Computed values

1. monoclinic ZnCrP₂O₇ (space group P2₁/c): r²SCAN+U electron DOS effective mass 14 mₑ, Nc at room temperature 1.3e+21 per cm³, gap to the next-higher conduction band in the same spin channel 0.00 eV, mh* 17 mₑ, mdh* 17 mₑ, hole effective density of states (Nv) at room temperature 1.7e+21 per cm³
2. trigonal RbCdIrCl₆ (space group P312): r²SCAN+rVV10 electron DOS effective mass 10 mₑ, Nc at room temperature 7.9e+20 per cm³, energy difference between the first and second conduction bands 0.05 eV, mh* 6.9 mₑ, mdh* 12 mₑ, hole effective density of states (Nv) at room temperature 1.1e+21 per cm³
3. monoclinic C₁₀H₆ClNO (space group P2₁/c): r²SCAN+rVV10 electron DOS effective mass 12 mₑ, Nc at room temperature 1e+21 per cm³, energy difference between the first and second conduction bands 0.00 eV, mh* 5.2 mₑ, mdh* 11 mₑ, hole effective density of states (Nv) at room temperature 8.6e+20 per cm³
4. Li3TcH7 (space group P1): r²SCAN electron DOS effective mass 5.1 mₑ, Nc at room temperature 2.9e+20 per cm³, gap to the next-higher conduction band in the same spin channel 1.81 eV, mh* 7.1 mₑ, mdh* 8.6 mₑ, hole effective density of states (Nv) at room temperature 6.3e+20 per cm³
5. monoclinic Li₂CeNdSe₄ (space group P2/m): r²SCAN+rVV10 electron DOS effective mass 0.89 mₑ, Nc at room temperature 2.1e+19 per cm³, gap to the next-higher conduction band in the same spin channel 0.02 eV, mdh* 28 mₑ, hole effective density of states (Nv) at room temperature 3.8e+21 per cm³, VB1–VB2 splitting in the spin channel of the VBM 1.28 eV
6. CsRbAg2HfSe4 (space group P2): r²SCAN+rVV10 electron DOS effective mass 0.36 mₑ, Nc at room temperature 5.4e+18 per cm³, energy difference between the first and second conduction bands 0.72 eV, mh* 0.88 mₑ, mdh* 2.4 mₑ, hole effective density of states (Nv) at room temperature 9e+19 per cm³
7. KNd(CO3)2 (space group Pmn21): r²SCAN electron DOS effective mass 2.3 mₑ, Nc at room temperature 8.6e+19 per cm³, energy difference between the first and second conduction bands 0.05 eV, mh* 5.3 mₑ, mdh* 11 mₑ, hole effective density of states (Nv) at room temperature 9.5e+20 per cm³
8. monoclinic Sr₆CuRu₂O₁₂ (space group C2/m): r²SCAN electron DOS effective mass 26 mₑ, Nc at room temperature 3.4e+21 per cm³, gap to the next-higher conduction band in the same spin channel 0.00 eV, mh* 4.3 mₑ, mdh* 7.0 mₑ, hole effective density of states (Nv) at room temperature 4.6e+20 per cm³
9. orthorhombic Ca₂MgSbAs (space group Cmc2₁): r²SCAN+rVV10 electron DOS effective mass 0.54 mₑ, Nc at room temperature 9.9e+18 per cm³, energy difference between the first and second conduction bands 0.75 eV, mh* 1.0 mₑ, mdh* 1.4 mₑ, hole effective density of states (Nv) at room temperature 4.1e+19 per cm³
10. SiO2 (space group P1): r²SCAN electron DOS effective mass 0.55 mₑ, Nc at room temperature 1e+19 per cm³, energy difference between the first and second conduction bands 0.41 eV, mh* 8.9 mₑ, mdh* 8.6 mₑ, hole effective density of states (Nv) at room temperature 6.3e+20 per cm³
11. ScAsO3 (space group R3m): r²SCAN electron DOS effective mass 2.7 mₑ, Nc at room temperature 1.1e+20 per cm³, energy difference between the first and second conduction bands 0.38 eV, mh* 2.4 mₑ, mdh* 2.9 mₑ, hole effective density of states (Nv) at room temperature 1.2e+20 per cm³
12. triclinic C₁₆H₁₈CuN₄O₁₂ (space group P1̄): r²SCAN+rVV10 electron DOS effective mass 3.6 mₑ, Nc at room temperature 1.7e+20 per cm³, gap to the next-higher conduction band in the same spin channel 0.26 eV, energy offset to the CBM of the other spin channel 0.00 eV, mdh* 13 mₑ, hole effective density of states (Nv) at room temperature 1.2e+21 per cm³
13. monoclinic Li₂Sc₂TiS₆ (space group C2/m): r²SCAN electron DOS effective mass 2.4 mₑ, Nc at room temperature 9.2e+19 per cm³, energy difference between the first and second conduction bands 0.11 eV, mh* 0.57 mₑ, mdh* 1.0 mₑ, hole effective density of states (Nv) at room temperature 2.5e+19 per cm³
14. LiGaO2 (space group Pna21): r²SCAN electron DOS effective mass 0.42 mₑ, Nc at room temperature 6.8e+18 per cm³, energy difference between the first and second conduction bands 3.13 eV, mh* 1.9 mₑ, mdh* 2.4 mₑ, hole effective density of states (Nv) at room temperature 9.6e+19 per cm³
15. monoclinic Rb₃Ca₂PaO₆ (space group C2/m): r²SCAN electron DOS effective mass 14 mₑ, Nc at room temperature 1.3e+21 per cm³, energy difference between the first and second conduction bands 0.50 eV, mh* 4.4 mₑ, mdh* 6.7 mₑ, hole effective density of states (Nv) at room temperature 4.4e+20 per cm³
16. rhombohedral Ca₃Gd₄O₉ (space group R3): r²SCAN electron DOS effective mass 1.2 mₑ, Nc at room temperature 3.1e+19 per cm³, gap to the next-higher conduction band in the same spin channel 0.45 eV, mh* 7.8 mₑ, mdh* 9.6 mₑ, hole effective density of states (Nv) at room temperature 7.5e+20 per cm³
17. monoclinic CuZnAs₂O₇ (space group P2₁/c): r²SCAN electron DOS effective mass 12 mₑ, Nc at room temperature 1.1e+21 per cm³, gap to the next-higher conduction band in the same spin channel 0.00 eV, mh* 36 mₑ, mdh* 12 mₑ, hole effective density of states (Nv) at room temperature 1.1e+21 per cm³
18. tetragonal Bi₂CuO₄ (space group I4/mmm): r²SCAN electron DOS effective mass 2.3 mₑ, Nc at room temperature 8.6e+19 per cm³, gap to the next-higher conduction band in the same spin channel 3.43 eV, mh* 0.64 mₑ, mdh* 3.3 mₑ, hole effective density of states (Nv) at room temperature 1.5e+20 per cm³
19. CaCd4F10 (space group I4/mmm): r²SCAN electron DOS effective mass 0.50 mₑ, Nc at room temperature 8.9e+18 per cm³, energy difference between the first and second conduction bands 0.95 eV, mh* 3.5 mₑ, mdh* 5.1 mₑ, hole effective density of states (Nv) at room temperature 2.9e+20 per cm³
20. tetragonal TlBC₄N₄ (space group I4₁/a): r²SCAN electron DOS effective mass 2.9 mₑ, Nc at room temperature 1.3e+20 per cm³, energy difference between the first and second conduction bands 0.00 eV, mh* 4.2 mₑ, mdh* 9.9 mₑ, hole effective density of states (Nv) at room temperature 7.8e+20 per cm³
21. monoclinic Li₂B₁₂H₁₂ (space group P2₁/c): r²SCAN electron DOS effective mass 0.53 mₑ, Nc at room temperature 9.7e+18 per cm³, energy difference between the first and second conduction bands 0.71 eV, mh* 8.2 mₑ, mdh* 14 mₑ, hole effective density of states (Nv) at room temperature 1.3e+21 per cm³
22. orthorhombic FeInGaO₄ (space group Imma): r²SCAN+U electron DOS effective mass 0.28 mₑ, Nc at room temperature 3.8e+18 per cm³, gap to the next-higher conduction band in the same spin channel 2.50 eV, mh* 11 mₑ, mdh* 11 mₑ, hole effective density of states (Nv) at room temperature 9.5e+20 per cm³
23. TlCaUBr6 (space group P-31c): r²SCAN+U electron DOS effective mass 2.8 mₑ, Nc at room temperature 1.2e+20 per cm³, gap to the next-higher conduction band in the same spin channel 0.00 eV, energy offset to the CBM of the other spin channel 0.36 eV, mdh* 27 mₑ, hole effective density of states (Nv) at room temperature 3.5e+21 per cm³
24. orthorhombic Pr₂ThS₅ (space group Pnma): r²SCAN electron DOS effective mass 0.68 mₑ, Nc at room temperature 1.4e+19 per cm³, energy difference between the first and second conduction bands 0.41 eV, mh* 0.98 mₑ, mdh* 1.3 mₑ, hole effective density of states (Nv) at room temperature 3.6e+19 per cm³
25. monoclinic CmB₃O₆ (space group C2/c): r²SCAN electron DOS effective mass 43 mₑ, Nc at room temperature 7.1e+21 per cm³, gap to the next-higher conduction band in the same spin channel 0.00 eV, mh* 2.9 mₑ, mdh* 2.7 mₑ, hole effective density of states (Nv) at room temperature 1.1e+20 per cm³
26. rhombohedral BaRu(BO₃)₂ (space group R3̄): r²SCAN electron DOS effective mass 7.5 mₑ, Nc at room temperature 5.1e+20 per cm³, gap to the next-higher conduction band in the same spin channel 0.00 eV, mh* 2.8 mₑ, mdh* 5.7 mₑ, hole effective density of states (Nv) at room temperature 3.4e+20 per cm³
27. RbLaPuCl6 (space group P-31c): r²SCAN+rVV10 electron DOS effective mass 19 mₑ, Nc at room temperature 2e+21 per cm³, gap to the next-higher conduction band in the same spin channel 0.00 eV, energy offset to the CBM of the other spin channel 0.12 eV, mdh* 25 mₑ, hole effective density of states (Nv) at room temperature 3.1e+21 per cm³
28. Fr2KLaBr6 (space group Fm-3m): r²SCAN+rVV10 electron DOS effective mass 15 mₑ, Nc at room temperature 1.5e+21 per cm³, energy difference between the first and second conduction bands 0.00 eV, mh* 2.4 mₑ, mdh* 8.9 mₑ, hole effective density of states (Nv) at room temperature 6.7e+20 per cm³
29. hexagonal ordered Cs₀.₅Rb₀.₅GdS₂ (space group P6̄m2): r²SCAN+rVV10 electron DOS effective mass 1.1 mₑ, Nc at room temperature 2.7e+19 per cm³, gap to the next-higher conduction band in the same spin channel 0.00 eV, mh* 1.3 mₑ, mdh* 3.7 mₑ, hole effective density of states (Nv) at room temperature 1.8e+20 per cm³
30. K2TiBr4Cl2 (space group C2/m): r²SCAN+rVV10 electron DOS effective mass 4.4 mₑ, Nc at room temperature 2.3e+20 per cm³, energy difference between the first and second conduction bands 0.05 eV, mh* 1.3 mₑ, mdh* 2.5 mₑ, hole effective density of states (Nv) at room temperature 1e+20 per cm³
31. orthorhombic Na₂NiRhF₈ (space group Cmmm): r²SCAN+U electron DOS effective mass 22 mₑ, Nc at room temperature 2.6e+21 per cm³, gap to the next-higher conduction band in the same spin channel 1.96 eV, mh* 3.9 mₑ, mdh* 6.0 mₑ, hole effective density of states (Nv) at room temperature 3.7e+20 per cm³
32. monoclinic RbPrW₂O₈ (space group C2/c): r²SCAN electron DOS effective mass 6.4 mₑ, Nc at room temperature 4e+20 per cm³, energy difference between the first and second conduction bands 0.07 eV, mh* 6.1 mₑ, mdh* 13 mₑ, hole effective density of states (Nv) at room temperature 1.1e+21 per cm³